| formula | symmetry | case | functional | result |
|---|---|---|---|---|
| monoclinic Sb4SSeTe4 | C2/m, #12 | sheet, N = 2 layers | PBE+D3(BJ) | average nearest-neighbor distance 2.947 Å; thickness t measured between outermost atomic centres 16.80 Å; mean interlayer distance 9.772 Å |
| (11-20)-oriented hexagonal NiFe surface | P-6m2, #187 | 8.6 Å thin film | PBEsol | average nearest-neighbor distance 2.419 Å; film thickness measured between the outermost atomic centers 7.375 Å; shortest interatomic distance 2.402 Å |